| Crystal | System | Theory | Average N–O bond length over 2 bonds to the defect N [angstrom] |
|---|---|---|---|
| baddeleyite-type hafnium dioxide | (N_O–Ca_Hf) defect complex, charge state +2, 3-fold coordinated O site, C1 symmetry | HSE06 at r²SCAN's lattice | 1.346 |